1. ZrCoGe (space group P4/nmm, #129): LDA density of states within about 0.2 eV of the Fermi energy 0.884 states/eV per atom
2. YFeCrSi2(100) slab (space group I-4m2, #119), slab thickness = 7.7 Å: TASK density of states within about 0.2 eV of the Fermi energy 0.581 states/eV per atom, spin polarization ratio near the Fermi energy 5.43 %, highest spin moment of any atom 3.717 μB
3. Zr3Fe2Cu, slab model of the (110) surface, ~9 Å thick, outermost Cu replaced by Zn: WC density of states within about 0.2 eV of the Fermi energy 0.824 states/eV per atom
4. RuNi4Al5 (space group P4/mmm, #123): GAM density of states within about 0.2 eV of the Fermi energy 0.476 states/eV per atom
5. CoPdSi4(11-20) slab (space group R-3m, #166), slab thickness = 5.8 Å: PBEsol (remark: doubtful: the cell's symmetry or starting geometry may have kept it from a lower structure) density of states within about 0.2 eV of the Fermi energy 0.528 states/eV per atom
6. LaPt (space group Fm-3m), (110) surface, 16.8 Å film: sX-LDA density of states within about 0.2 eV of the Fermi energy 0.565 states/eV per atom
7. Nb2NiAl3(10-10) slab (space group P63/mmc, #194), slab thickness = 4.4 Å: PBEsol density of states within about 0.2 eV of the Fermi energy 0.926 states/eV per atom
8. CoPt2 (space group I4/mmm), (110) surface, 3.8 Å film: PBEsol density of states within about 0.2 eV of the Fermi energy 1.447 states/eV per atom, spin polarization ratio near the Fermi energy -42.93 %, highest spin moment of any atom 2.098 μB